Simulation summary

We ran r²SCAN+rVV10 on a top Mg atom (originally bonded to 5 F) carrying 1 C2H5 (the surface has 1 F fewer) on MgF$_{2}$(110) (surface unit cell of 1.58 nm²) and found that its Bader charge of the Mg atom is 1.77 e, its total Bader charge of the ligands is -0.79 e, its outward relaxation of the Mg atom is 0.09 Å, its shortest surface bond of the Mg atom is 1.96 Å and its number of surface atoms still bonded to the Mg atom is 4. When an interstitial Mg atom (Mg$_{i}$) in Aurivillius-phase strontium bismuth tantalum oxide [Cmc2$_{1}$, no. 36] is calculated with DFT (r2SCAN), the Q$_{Bader}$(Mg), q = +2 is 1.73 e and the Q$_{Bader}$(Mg), q = 0 is 1.70 e.